Simulation summary

crystal	symmetry	system	theory	remark	result
ZnO	P63mc	Ca on Zn's site at the inversion domain boundary of the type IDB* on (10-10), charge 0	PBEsol on r2SCAN geometries	not checked against measurements	segregation energy at the site closest to the fault plane (negative = bound) -0.085 eV
reaction Ru(Me-amd)(CO)2* → Ru(CO)2* + Me-amd* on Al-terminated RuAl(100)	-	Me-amd: N,N'-dimethylacetamidinate	rev-vdW-DF2	this method puts whole depositions too far uphill	ΔEr (each adsorbed species calculated separately) -0.67 eV
atomic S adsorbed on fluorinated monoclinic HfO2(-111), with 18.3 F per nm²	-	coverage 0.76 per nm²	r2SCAN+rVV10	the surface is metastable, as it has a lower form; a bond of the surface opens	E_def(surface) 2.66 eV; E_int between the deformed adsorbate and surface -3.76 eV; nonlocal vdW term of the adsorption energy 0.04 eV; adsorption ΔZPE 0.05 eV; highest harmonic wavenumber of the adsorbate 769 cm^-1
C vacancy near the interface of SiO2 on 4H-SiC(11-20)	-	at a depth of 6.8 Å in the 4H-SiC from interface 2, site bound to 4 Si	TASK	one site in one model; the same calculation in HSE06 missed its lab check	E(+2/+1) − EV in terms of the 4H-SiC valence band edge 1.32 eV; E(+1/0) − EV in terms of the 4H-SiC valence band edge 1.36 eV; E(0/-2) − EV in terms of the 4H-SiC valence band edge 2.50 eV
neutral Ar atom interacting with a neutral La atom in vacuum	-	lowest-energy electronic solution found, vs. two non-interacting atoms	scalar-relativistic LDA	not checked against measurements	energy relative to the separated atoms at R = 0.6 Å 977.8 eV; energy relative to the separated atoms at R = 0.7 Å 589.4 eV; energy relative to the separated atoms at R = 0.8 Å 379.0 eV; energy relative to the separated atoms at R = 0.9 Å 254.2 eV; energy relative to the separated atoms at R = 1 Å 174.1 eV; energy relative to the separated atoms at R = 1.1 Å 118.9 eV
an adlayer of NH on Mo/N-terminated β-Mo2N(001)	-	1.08 nm² cell	rev-vdW-DF2	-	work function at a coverage of 6.5 per nm² 3.40 eV; mean Bader charge per adsorbate at 6.5 per nm² -0.93 e; work function at a coverage of 16.7 per nm² 4.46 eV; mean Bader charge per adsorbate at 16.7 per nm² -0.72 e
SiH3(NMe2) adsorbed on amorphous SiO2 with 4.1 F per nm²	-	adsorbed without dissociation, 0.69/nm²	HSE06-D3//r2SCAN+rVV10	not checked against measurements; one small patch, and a learned potential made the glass; the surface is metastable, as it has a lower form	binding energy to the surface (negative if bound) -0.63 eV
AlAs	F-43m	in tension along [100], other stresses relaxed	r²SCAN	-	d_min(Al–As) at peak stress (neighbor pairs of the unstrained lattice) 2.69 Å; d_max(Al–As) at peak stress over pairs that are neighbors at zero strain 2.69 Å
NMe3 adsorbed on bare Si(100), with buckled dimers (p(2×2))	-	coverage 0.85 per nm², intact	HSE06-D3//r2SCAN+rVV10	the same calculation in r2SCAN+rVV10 missed its lab check	binding energy to the surface (negative if bound) -1.95 eV
hydroxylated monoclinic ZrO2(-111) with 4.5 μ-OH per nm², after adsorbing 4.5 HF/nm²	-	1.33 nm² slab cell	r2SCAN+rVV10	a rebuilt layer, which a real surface needn't reach	vacuum potential energy step change from the unmodified surface, relative to the deep-slab potential 0.65 eV
breaking of the Si–Cl bond in SiH3-Cl by aqueous HF2⁻	-	associative attack at 1 molar etchant, with 3 more water molecules included explicitly	ωB97M-V/C-PCM//B3LYP-D4	this method missed its lab check	ΔG of the reactant complex vs. separated reactants (25 °C) 20.4 kJ mol⁻¹; Gibbs free energy of the intermediate (adduct) relative to the separated reactants at 25 °C -30.6 kJ mol⁻¹; Gibbs free energy of the product complex relative to the separated reactants at 25 °C -38.4 kJ mol⁻¹
reaction Rh(cod)(Cp)* → Rh(cod)* + (Cp)* on Rh(111) precovered with 5.1 O per nm²	-	1.57 nm² cell, cod: 1,5-cyclooctadiene	rev-vdW-DF2	this method missed its lab check on clean surfaces' barriers; the clean surface's value is doubtful; the saddle is mainly another motion than the bond's breaking	ΔΔE_TS (covered − clean, each vs. gas phase) 0.11 eV
one added water molecule (whole or as two hydroxyls) in amorphous In-Zn oxide (In:Zn = 2:1)	-	at a site beside a void where it rests at charge 0 as two hydroxyls, with O bonded to Zn at 1.94 Å, In at 2.18 Å, Zn at 2.23 Å, and O bonded to Zn at 2.20 Å, In at 2.20 Å, In at 2.21 Å, Fermi level at the conduction band minimum, against water vapour	DD-PBE0	a learned potential made the glass; not checked against measurements, and a related check on crystals missed; without dispersion; one site in one model	E_f (q = 0) -0.50 eV
NO/γ-TiAl(110) (Al-terminated)	-	-	RPBE//rev-vdW-DF2	the same calculation in rev-vdW-DF2 missed its lab check on binding energies	harmonic ΔG_ads at 200 °C, 10 Pa -1.58 eV; harmonic ΔG_ads at 300 °C, 10 Pa -1.32 eV; harmonic ΔG_ads at 400 °C, 10 Pa -1.06 eV
melt-quenched amorphous InGaZnO4 (quench rate 270 K/ps)	-	O atom (bonded to 2 In and 2 Zn; 3.94 Å from the defect) at interstitial H (charge -1; as H on metal; nearest metals In at 1.9 Å, In at 1.9 Å, Zn at 2.9 Å, Ga at 3.1 Å and Zn at 3.7 Å)	HSE06 on r2SCAN geometries	such values missed their lab check; a learned potential made the glass; usually not the lowest form at this charge	C_Q(¹⁷O) -2.69 MHz
bond cleavage in CH3C(CH3)NH* yielding CH3C(CH3)N* + H* on ε-TaN(10-11) terminated by N atoms	-	-	harmonic transition-state theory on r2SCAN+rVV10//rev-vdW-DF2	the same calculation in rev-vdW-DF2 missed its lab check on barriers	lg(k_fwd/s⁻¹) at 200 °C -2.6; lg(k_fwd/s⁻¹) at 300 °C 0.3; lg(k_fwd/s⁻¹) at 400 °C 2.3; log10 kb (s⁻¹ per site, unit coverages) at 300 °C -3.7; base-10 logarithm of the reactive sticking coefficient at 300 °C 0.0
gaseous InO(OH)	-	name: hydroxooxoindium	ωB97M-V without VV10//ωB97X-D3(BJ)	not checked against measurements	rotationally averaged electronic polarisability in the static limit 6.45 Å^3
a-InGaO (In:Ga = 2:1)	-	O atom (of a hydroxyl; neighbours Ga at 1.97 Å (which has 4 O), In at 2.32 Å (4 O), In at 2.41 Å (6 O); H at 1.006 Å; 1.01 Å from the defect) at interstitial H (charge -1; as a hydroxyl; nearest metals Ga at 2.4 Å, In at 2.4 Å, Ga at 2.4 Å, In at 2.7 Å and Ga at 2.7 Å)	r²SCAN	not checked against measurements; a learned potential made the glass; the structure isn't a minimum in HSE06; metals trap two of the electrons, and in HSE06 such forms are almost never as stable as charge +1; without the cell's charged background, about 0.2 eV higher per unit of positive charge; with the core hole its sign may differ	initial-state oxygen 1s core-electron binding energy minus its mean value in the film without defects 1.57 eV; ΔEB(O 1s, initial state) with respect to the same site in the defect-free cell 0.90 eV
2H-aluminum nitride	-	As_N, charge +1, spin 1/2, about C3v symmetry, nucleus: Al with 4 N at 1.86 to 1.93 Å, 4.77 Å from the atom with the most spin, mean of 3 alike	DD-PBE0 on HSE06 geometries	-	N↑ − N↓ in the atom's Voronoi cell 0.006 electrons
the reaction SiCl2CH3* → CH3* + SiCl2* on Si-terminated tetragonal WSi2(112)	-	-	harmonic transition-state theory on r2SCAN+rVV10//rev-vdW-DF2	the same calculation in rev-vdW-DF2 missed its lab check on barriers; only an estimate, as no saddle converged	lg(k_fwd/s⁻¹) at 200 °C 1.3; lg(k_fwd/s⁻¹) at 300 °C 3.2; lg(k_fwd/s⁻¹) at 400 °C 4.5; log10 kb (s⁻¹ per site, unit coverages) at 300 °C 0.6
an isolated pair of neutral C and Ar atoms	-	lowest electronic state found, head-on collision, by centre-of-mass energy	scalar-relativistic ωB97M-V	not checked against measurements	distance of closest approach r0 at E = 1000 eV 0.3134 Å; distance of closest approach r0 at E = 3000 eV 0.1839 Å
the reaction CH3F* → CH3* + F* on W(110)	-	-	rev-vdW-DF2	not checked against measurements	ΔEr (each adsorbed species calculated separately) -2.22 eV
amorphous multicomponent oxide with In, Ga and Zn cations in a mole ratio of 1:1:4	-	Zn atom (bonded to 4 O at 1.92 to 1.99 Å), quenched sample no. 4, free of defects	HSE06 on r2SCAN geometries	such values missed their lab check; a learned potential made the glass	⁶⁷Zn NMR quadrupolar coupling parameter C_Q -20.2 MHz
aqueous conversion of [Hf(C2H3O2)(OH)5]²⁻ (distorted pentagonal bipyramidal, singlet, ligand bound by 2 carboxyl O) to [Hf(C2H3O2)(OH)5]²⁻ (octahedral, singlet, ligand bound by 1 carboxyl O)	-	ligand, in any protonation state: acetate	LC-ωPBE-D3(BJ)/SMD//B3LYP-D4 with no outer waters	not checked against measurements	standard Gibbs energy change (ΔG°, 25 °C) -5.7 kJ mol⁻¹